Computed values

- decomposition of *Rh(CH2CHCH2)3 to *Rh(CH2CHCH2)2 and *CH2CHCH2 on NH-modified Rh(211) (NH coverage 7.9 nm⁻²), slab area 1.78 × 10⁻¹⁴ cm² per cell: r²SCAN+rVV10//rev-vdW-DF2 (remark: the same calculation in rev-vdW-DF2 missed its lab check on clean surfaces' barriers; the slab's lower magnetic state isn't used; the clean surface's value is doubtful) coverage-induced shift of the transition-state energy from its clean-surface value, both relative to the gas phase 2.66 eV
- elementary step CH3CH2I* → CH2CH2I* + H* on Br-covered Mo(110) with 5.3 preadsorbed Br atoms per nm², slab area 1.12 × 10⁻¹⁴ cm² per cell: RPBE//rev-vdW-DF2 (remark: the layer rearranges into a higher form than its reference, and a lower one may exist; the clean surface's value is doubtful; the saddle is mainly another motion than the bond's breaking; further bonds break past the saddle; the top lies below the separated reactants or products) coverage-induced shift of the transition-state energy from its clean-surface value, both relative to the gas phase 0.99 eV
- reaction Ru(cymene)(tmm)* → Ru(tmm)* + cymene* on Ru(0001) precovered with 10.1 H per nm², 1.59 nm² cell, cymene: p-cymene, tmm: trimethylenemethane: rev-vdW-DF2 (remark: this method missed its lab check on clean surfaces' barriers; the search may have missed a lower arrangement of the layer; DFT didn't follow the whole path; the clean surface's value is doubtful) coverage-induced shift of the transition-state energy from its clean-surface value, both relative to the gas phase 0.62 eV
- reaction Ir(EtCp)(chd)* → Ir(chd)* + (EtCp)* on Ir(111) precovered with 5.6 CO per nm², 1.61 nm² cell, chd: 1,3-cyclohexadiene: r²SCAN+rVV10//rev-vdW-DF2 (remark: the same calculation in rev-vdW-DF2 missed its lab check on clean surfaces' barriers; DFT didn't follow the whole path; the saddle is mainly another motion than the bond's breaking; the clean surface's value is doubtful) coverage-induced shift of the transition-state energy from its clean-surface value, both relative to the gas phase 0.11 eV